Computed values

* Al₆Ge₂Rh₆Si in R3̄: r2SCAN+D3(BJ)-ATM (remark: doubtful: it includes the strain energy of another functional's geometry) excess enthalpy over a mechanical mixture of P3̄m1 Rh₂Al₂Si and P3̄m1 Rh₂Al₂Ge 0.824 meV per atom
* Al₆GeRh₆Si₂ in R3̄: MS0 (remark: doubtful: it includes the strain energy of another functional's geometry) excess enthalpy over a mechanical mixture of P3̄m1 Rh₂Al₂Si and P3̄m1 Rh₂Al₂Ge 0.579 meV per atom